In-Ga-Zn oxide (amorphous, 5:1:3 metal atomic ratio), Ga atom (neighbours O at 1.81, 1.83, 1.83 and 1.92 Å; nearest metal Zn at 3.24 Å; 2.41 Å from the defect) at interstitial H (charge +1; as a hydroxyl; nearest metals Zn at 2.2 Å, Ga at 2.4 Å, In at 2.5 Å, In at 2.8 Å and In at 2.9 Å) by LAK on r2SCAN geometries (remark: such values missed their lab check; a learned potential made the glass) => quadrupole coupling C_Q of ⁷¹Ga 20.6 MHz, field-gradient asymmetry η 0.47
amorphous Ga-Zn oxide (Ga:Zn = 5:1), Ga atom (bonded to 5 O; 3.63 Å from the defect) at interstitial H (charge -1; as H on metal; nearest metals Zn at 1.7 Å, Ga at 1.7 Å, Zn at 3.1 Å, Ga at 3.2 Å and Zn at 3.2 Å) by HSE06 on r2SCAN geometries (remark: such values missed their lab check; a learned potential made the glass; usually not the lowest form at this charge; includes a lasting rearrangement of the glass) => quadrupole coupling C_Q of ⁷¹Ga 13.0 MHz
a-InGaZnO₄, Ga atom (bonded to 5 O at 1.86 to 2.27 Å), defect-free, melt-quenched sample 7 by r²SCAN (remark: such values missed their lab check; a learned potential made the glass) => quadrupole coupling C_Q of ⁷¹Ga 18.6 MHz, field-gradient asymmetry η 0.56
amorphous gallium-zinc oxide (2:1 Ga:Zn), Ga atom (bonded to 4 O; 3.74 Å from the defect) at an O vacancy holding one H (charge -1; as H on metal; the missing O was bonded to 2 Ga and 2 Zn; nearest metals Ga at 1.1 Å, Ga at 1.7 Å, Zn at 2.5 Å, Ga at 3.2 Å and Zn at 3.4 Å) by LAK on r2SCAN geometries (remark: such values missed their lab check; a learned potential made the glass; metals trap two of the electrons, and in HSE06 such forms are almost never as stable as charge +1; includes a lasting rearrangement of the glass) => quadrupole coupling C_Q of ⁷¹Ga -18.7 MHz
In-Ga-Zn oxide (amorphous, 3:1:2 metal atomic ratio), Ga atom (bonded to 5 O at 1.80 to 1.99 Å), defect-free, melt-quenched sample 6 by LAK on r2SCAN geometries (remark: such values missed their lab check; a learned potential made the glass) => quadrupole coupling C_Q of ⁷¹Ga -6.5 MHz
amorphous indium-gallium oxide (3:1 In:Ga), Ga atom (bonded to 4 O at 1.82 to 1.86 Å) (the higher in coupling of 2 such), defect-free, melt-quenched sample 4 by r²SCAN (remark: such values missed their lab check; a learned potential made the glass) => quadrupole coupling C_Q of ⁷¹Ga 14.0 MHz, field-gradient asymmetry η 0.84
In-Ga-Zn oxide (amorphous, 2:3:1 metal atomic ratio), Ga atom (bonded to 4 O at 1.84 to 1.88 Å), defect-free, melt-quenched sample 2 by LAK on r2SCAN geometries (remark: such values missed their lab check; a learned potential made the glass) => quadrupole coupling C_Q of ⁷¹Ga 13.1 MHz
amorphous Ga2O3, Ga atom (bonded to 5 O; to 4 O without the defect; 3.61 Å from the defect) at interstitial H (charge -1; as a hydroxyl; nearest metals Ga at 2.4 Å, Ga at 2.4 Å, Ga at 2.8 Å, Ga at 3.0 Å and Ga at 3.3 Å) by LAK on r2SCAN geometries (remark: such values missed their lab check; a learned potential made the glass; metals trap two of the electrons, and in HSE06 such forms are almost never as stable as charge +1; includes a lasting rearrangement of the glass) => quadrupole coupling C_Q of ⁷¹Ga 12.6 MHz
amorphous In-Ga-Zn oxide (In:Ga:Zn = 2:1:1), Ga atom (bonded to 4 O at 1.80 to 1.93 Å) (the lower in coupling of 2 such), defect-free, quenched sample 6 by LAK on r2SCAN geometries (remark: such values missed their lab check; a learned potential made the glass) => quadrupole coupling C_Q of ⁷¹Ga 24.4 MHz
amorphous In-Ga-Zn oxide (In:Ga:Zn = 1:3:2), Ga atom (bonded to 4 O at 1.84 to 1.86 Å), defect-free, quenched sample 2 by LAK on r2SCAN geometries (remark: such values missed their lab check; a learned potential made the glass) => quadrupole coupling C_Q of ⁷¹Ga 13.4 MHz
In-Ga-Zn oxide (amorphous, 10:1:1 metal atomic ratio), Ga atom (bonded to 5 O; 2.38 Å from the defect) at interstitial H (charge -1; as a hydroxyl; nearest metals Zn at 2.3 Å, Ga at 2.4 Å, In at 2.6 Å, In at 2.6 Å and In at 2.9 Å) by r²SCAN (remark: such values missed their lab check; a learned potential made the glass; it may ionize in a larger cell; metals trap two of the electrons, and in HSE06 such forms are almost never as stable as charge +1; includes a lasting rearrangement of the glass) => quadrupole coupling C_Q of ⁷¹Ga -8.6 MHz, field-gradient asymmetry η 0.59
amorphous indium-gallium oxide (1:5 In:Ga), Ga atom (bonded to 5 O; 2.49 Å from the defect) at interstitial H (charge +1; as a hydroxyl; nearest metals In at 2.4 Å, Ga at 2.5 Å, In at 2.6 Å, Ga at 3.0 Å and Ga at 3.4 Å) by r²SCAN (remark: such values missed their lab check; a learned potential made the glass) => quadrupole coupling C_Q of ⁷¹Ga 17.0 MHz, field-gradient asymmetry η 0.07
amorphous indium-gallium oxide (1:1 In:Ga), Ga atom (bonded to 5 O; 3.83 Å from the defect) at an O vacancy holding two H (charge +2; as one H on metal and a hydroxyl; the missing O was bonded to 1 In and 2 Ga; nearest metals Ga at 1.6 Å, In at 2.1 Å, Ga at 2.7 Å, Ga at 3.0 Å and In at 3.2 Å) by LAK on r2SCAN geometries (remark: such values missed their lab check; a learned potential made the glass) => quadrupole coupling C_Q of ⁷¹Ga -16.1 MHz
amorphous In-Ga-Zn oxide (In:Ga:Zn = 3:2:1), Ga atom (neighbours O at 1.81, 1.85 and 1.89 Å; H at 1.61 Å; nearest metal Ga at 3.19 Å; 1.61 Å from the defect) at an O vacancy holding two H (charge +2; as one H on metal and a hydroxyl; the missing O was bonded to 2 In, 1 Ga and 1 Zn; nearest metals Ga at 1.9 Å, Zn at 2.4 Å, In at 2.7 Å, In at 3.0 Å and In at 3.7 Å) by HSE06 on r2SCAN geometries (remark: such values missed their lab check; a learned potential made the glass) => quadrupole coupling C_Q of ⁷¹Ga 20.7 MHz, field-gradient asymmetry η 0.52
amorphous In-Ga-Zn oxide (In:Ga:Zn = 1:3:6), Ga atom (bonded to 4 O; 3.84 Å from the defect) at an O vacancy (charge 0; the missing O was bonded to 1 Ga and 3 Zn; nearest metals Zn at 1.5 Å, Ga at 1.5 Å, Zn at 2.0 Å, Zn at 2.3 Å and Zn at 3.4 Å) by LAK on r2SCAN geometries (remark: such values missed their lab check; a learned potential made the glass) => quadrupole coupling C_Q of ⁷¹Ga 9.9 MHz
amorphous In-Ga oxide (In:Ga = 1:2), Ga atom (bonded to 5 O at 1.84 to 2.13 Å), defect-free, quenched sample 1 by r2SCAN with semicore states (remark: such values missed their lab check; a learned potential made the glass) => quadrupole coupling C_Q of ⁷¹Ga -17.2 MHz
amorphous In-Ga-Zn oxide (In:Ga:Zn = 2:2:1), Ga atom (bonded to 4 O at 1.84 to 1.95 Å), defect-free, quenched sample 7 by r2SCAN with semicore states (remark: such values missed their lab check; a learned potential made the glass) => quadrupole coupling C_Q of ⁷¹Ga 19.9 MHz
In-Ga-Zn oxide (amorphous, 1:2:1 metal atomic ratio), Ga atom (bonded to 4 O; 3.72 Å from the defect) at an O vacancy holding one H (charge +1; as H on metal; the missing O was bonded to 1 In, 1 Ga and 1 Zn; nearest metals Ga at 1.7 Å, Zn at 1.9 Å, In at 2.9 Å, Zn at 3.5 Å and Ga at 3.5 Å) by LAK on r2SCAN geometries (remark: such values missed their lab check; a learned potential made the glass; includes a lasting rearrangement of the glass) => quadrupole coupling C_Q of ⁷¹Ga -13.7 MHz
In-Ga-Zn oxide (amorphous, 4:1:1 metal atomic ratio), Ga atom (bonded to 5 O; 3.79 Å from the defect) at an O vacancy holding one H (charge -1; as H on metal; the missing O was bonded to 2 In and 1 Ga; nearest metals In at 1.7 Å, In at 1.8 Å, In at 2.1 Å, In at 3.0 Å and In at 3.6 Å) by r²SCAN (remark: such values missed their lab check; a learned potential made the glass; it may ionize in a larger cell; metals trap two of the electrons, and in HSE06 such forms are almost never as stable as charge +1) => quadrupole coupling C_Q of ⁷¹Ga -6.5 MHz, field-gradient asymmetry η 0.59
amorphous In-Ga-Zn oxide (In:Ga:Zn = 1:4:1), Ga atom (bonded to 4 O at 1.83 to 1.88 Å), defect-free, quenched sample 1 by LAK on r2SCAN geometries (remark: such values missed their lab check; a learned potential made the glass) => quadrupole coupling C_Q of ⁷¹Ga 13.8 MHz
In-Ga-Zn oxide (amorphous, 1:1:2 metal atomic ratio), Ga atom (bonded to 4 O at 1.83 to 1.89 Å), defect-free, melt-quenched sample 5 by r²SCAN (remark: such values missed their lab check; a learned potential made the glass) => quadrupole coupling C_Q of ⁷¹Ga -20.8 MHz, field-gradient asymmetry η 0.48
amorphous Ga-Zn oxide (Ga:Zn = 1:2), Ga atom (bonded to 4 O at 1.83 to 1.88 Å) (the 3rd highest in coupling of 3 such), defect-free, quenched sample 2 by r²SCAN (remark: such values missed their lab check; a learned potential made the glass) => quadrupole coupling C_Q of ⁷¹Ga -10.7 MHz, field-gradient asymmetry η 0.33
In-Ga-Zn oxide (amorphous, 1:1:4 metal atomic ratio), Ga atom (neighbours O at 1.82, 1.83 and 1.85 Å; H at 1.68 Å; nearest metal Zn at 2.91 Å; 1.68 Å from the defect) at an O vacancy holding one H (charge +1; as H on metal; the missing O was bonded to 1 Ga and 2 Zn; nearest metals Ga at 1.7 Å, Zn at 1.9 Å, Zn at 2.9 Å, Ga at 3.4 Å and Zn at 3.4 Å) by HSE06 on r2SCAN geometries (remark: such values missed their lab check; a learned potential made the glass; the sign means little, as η is near 1) => quadrupole coupling C_Q of ⁷¹Ga 10.6 MHz, field-gradient asymmetry η 0.90
In-Ga-Zn oxide (amorphous, 2:1:2 metal atomic ratio), Ga atom (bonded to 4 O; to 5 O without the defect; 2.08 Å from the defect) at an O vacancy (charge +2; the missing O was bonded to 2 In, 1 Ga and 1 Zn; nearest metals Ga at 2.1 Å, Zn at 2.4 Å, In at 2.4 Å, In at 2.6 Å and Ga at 3.2 Å) by LAK on r2SCAN geometries (remark: such values missed their lab check; a learned potential made the glass; the sign means little, as η is near 1) => quadrupole coupling C_Q of ⁷¹Ga -21.4 MHz